crystal & symmetry & system & method & result \\
\hline
TiPtPb & F4̄3m & - & DFT-r2SCAN & calculated lowest direct bandgap 1.513 eV \\
KLaSn₂O₆ & P4/mmm & - & SCAN & calculated lowest direct bandgap 2.786 eV \\
GaAs₅Se₆Te₃ & P3m1 & +3% biaxial strain in the (0001) plane & B3LYP & calculated lowest direct bandgap 1.092 eV \\
AgGa₂PSe₂ & I4̄m2 & +1% biaxial strain in the (001) plane, other dimensions held & DFT-HSE06 & calculated lowest direct bandgap 1.230 eV; strain energy Es 1.888 meV/atom; average in-plane normal stress (+ tensile, − compressive) 1.351 GPa \\
GaSF & P3m1 & at 1 GPa & GW (G0W0@r²SCAN) & calculated lowest direct bandgap 5.470 eV \\
Sc₂H₂FBr₃ & P3m1 & +2.25% shear strain between [11-20] and [0001] & rev-vdW-DF2 & calculated lowest direct bandgap 2.936 eV \\
Ba₃ZrTi₂O₉ & Pmm2 & +3% biaxial strain in the (010) plane & DFT-PBEsol & calculated lowest direct bandgap 2.609 eV \\
AgC₂N₃ & Pnma & -1.2% biaxial strain in the (100) plane & DFT-r2SCAN & calculated lowest direct bandgap 3.944 eV \\